{"formula": "cubic ruthenium monosilicide", "sg": "Pm-3m", "case": "potassium diffusing by the vacancy mechanism, substitutional on the Ru site, paired with V_Ru", "xc": "RPBE on r2SCAN geometries", "remark": "not checked against measurements; may not be converged with the cell's size", "solute-vacancy binding energy (positive if they attract) [eV]": 0.44}
{"formula": "ZrSi2", "sg": "Cmcm", "case": "Al migration by the vacancy mechanism, on Si's site, paired with a vacancy of Si, axes c < a < b", "xc": "RPBE on r2SCAN geometries", "remark": "not checked against measurements", "solute-vacancy binding energy (positive if they attract) [eV]": -0.08}
{"formula": "tetragonal molybdenum disilicide", "sg": "I4/mmm", "case": "potassium diffusing by the vacancy mechanism, substitutional on the Si site, paired with V_Si", "xc": "RPBE on r2SCAN geometries", "remark": "not checked against measurements; may not be converged with the cell's size", "solute-vacancy binding energy (positive if they attract) [eV]": 1.13}
{"formula": "cubic hafnium carbide", "sg": "Fm-3m", "case": "cobalt diffusing by the vacancy mechanism, substitutional on the C site, paired with V_C", "xc": "PBEsol on r2SCAN geometries", "remark": "not checked against measurements", "solute-vacancy binding energy (positive if they attract) [eV]": 0.10}
{"formula": "ScAl", "sg": "Pm-3m", "case": "Mg migration by the vacancy mechanism, on Sc's site, paired with a vacancy of Sc", "xc": "PBEsol on r2SCAN geometries", "remark": "not checked against measurements", "solute-vacancy binding energy (positive if they attract) [eV]": 0.04}
{"formula": "orthorhombic rhodium silicide", "sg": "Pnma", "case": "tin diffusing by the vacancy mechanism, substitutional on the Si site, paired with a Si vacancy, b < a < c setting", "xc": "r²SCAN", "remark": "not checked against measurements", "solute-vacancy binding energy (positive if they attract) [eV]": 0.34}
{"formula": "cubic niobium carbide", "sg": "Fm-3m", "case": "palladium diffusing by the vacancy mechanism, substitutional on the Nb site, paired with V_Nb", "xc": "r²SCAN", "remark": "not checked against measurements", "solute-vacancy binding energy (positive if they attract) [eV]": 0.11}
{"formula": "hexagonal vanadium aluminum carbide", "sg": "P63/mmc", "case": "niobium diffusing by the vacancy mechanism, substitutional on the Al site, paired with V_Al", "xc": "r²SCAN", "remark": "not checked against measurements", "solute-vacancy binding energy (positive if they attract) [eV]": 0.00}
{"formula": "trigonal tantalum hemicarbide", "sg": "P-3m1", "case": "zirconium diffusing by the vacancy mechanism, substitutional on the Ta site, paired with V_Ta", "xc": "r²SCAN", "remark": "not checked against measurements", "solute-vacancy binding energy (positive if they attract) [eV]": 0.31}
{"formula": "NbSi2", "sg": "P6222", "case": "K migration by the vacancy mechanism, on Si's site, paired with a vacancy of Si", "xc": "optB86b-vdW on r2SCAN geometries", "remark": "not checked against measurements", "solute-vacancy binding energy (positive if they attract) [eV]": 1.92}
{"formula": "hexagonal vanadium nitride", "sg": "P-6m2", "case": "rhenium diffusing by the vacancy mechanism, on the V sublattice, in a pair with one V vacancy", "xc": "r²SCAN", "remark": "not checked against measurements", "solute-vacancy binding energy (positive if they attract) [eV]": 0.54}
{"formula": "hexagonal molybdenum phosphide", "sg": "P-6m2", "case": "calcium diffusing by the vacancy mechanism, substitutional on the Mo site, paired with V_Mo", "xc": "RPBE on r2SCAN geometries", "remark": "not checked against measurements; a structure wasn't relaxed in its final electronic state", "solute-vacancy binding energy (positive if they attract) [eV]": 0.29}
{"formula": "cubic IrAl", "sg": "Pm-3m", "case": "silver diffusing by the vacancy mechanism, substitutional on the Al site, paired with V_Al", "xc": "PBEsol on r2SCAN geometries", "remark": "not checked against measurements; may not be converged with the cell's size", "solute-vacancy binding energy (positive if they attract) [eV]": -0.23}
{"formula": "cubic rhodium aluminide", "sg": "Pm-3m", "case": "zirconium diffusing by the vacancy mechanism, substitutional on the Al site, paired with V_Al", "xc": "optB86b-vdW on r2SCAN geometries", "remark": "not checked against measurements", "solute-vacancy binding energy (positive if they attract) [eV]": 0.13}
{"formula": "IrSi", "sg": "Pnma", "case": "Pd migration by the vacancy mechanism, on Ir's site, paired with a vacancy of Ir, axes b < a < c", "xc": "optB86b-vdW on r2SCAN geometries", "remark": "not checked against measurements", "solute-vacancy binding energy (positive if they attract) [eV]": 0.02}
{"formula": "NiSi", "sg": "Pnma", "case": "Sc migration by the vacancy mechanism, on Ni's site, paired with a vacancy of Ni, axes b < a < c", "xc": "RPBE on r2SCAN geometries", "remark": "not checked against measurements; the host rearranges differently round the pair and the lone vacancy; in the lowest pair an atom of Si has filled the Ni vacancy and left its own site empty", "solute-vacancy binding energy (positive if they attract) [eV]": 0.89}